When Ir5Al6 (space group Immm, orthorhombic) is calculated with PBEsol, the volume per atom is 14.2 Å^3/atom.

We ran PBEsol+DMFT on Mn2Fe3Sn3 (space group Pmmm, orthorhombic) and found that its largest local d moment surviving at long times in the paramagnet is 2.947 μ_B and its maximum equal-time d-shell moment is 3.230 μ_B.